- Po$_{2}$Bi$_{2}$S, 2D sheet, two layers, turned 180°, Po over Po: PBEsol+D3 ionisation energy 4.77 eV
- gallium selenide, 2D sheet, two layers, turned 180°, Se over Se: r2SCAN+D4 ionisation energy 5.80 eV
- ZrSeHI, 2D sheet, two layers, turned 180°, Se over I: HSE06+D3 (remark: doubtful) ionisation energy 3.23 eV
- In$_{2}$SeS, 2D sheet, two layers, parallel, S over Se: r2SCAN+D3(BJ) (remark: doubtful) ionisation energy 6.04 eV
- zinc metastannate, 2D sheet, two layers, turned 180°, O over a deeper O: HSE12s (remark: doubtful) ionisation energy 6.53 eV
- VSe2H, sheet: HISS ionisation energy 6.45 eV
- Te2Se, sheet, two layers, turned 180°, Te over Te: rVV10 (remark: doubtful) ionisation energy 5.92 eV
- SrH$_{2}$S$_{2}$, 2D sheet, two layers, turned 180°, H over H: rVV10 ionisation energy 5.38 eV